Task: estimate the DFT-r2SCAN result for a zirconium substitutional on carbon (Zr_{C}) in 3C-SiC (uncharged defect, zirconium relaxed away from the ideal site, effectively an interstitial with an adjacent vacancy).
Answer: length of each of the 3 shortest Zr–Si contacts, counting neighbors of Zr and of its unrelaxed position 2.36 Å, k_stretch(Zr–Si) for the 3 nearest Si neighbouring Zr or its starting site 15.8 eV/Å², length of each of the 3 shortest Zr–C contacts, counting neighbors of Zr and of its unrelaxed position 2.38 Å, k_stretch(Zr–C) for the 3 nearest C neighbouring Zr or its starting site 5.7 eV/Å², zirconium–silicon separation for the 4th closest Si in the combined coordination environment of Zr and its unrelaxed site 2.73 Å and longitudinal spring constant between zirconium and its 4th nearest silicon atom among the neighbors of its relaxed and initial positions 5.3 eV/Å²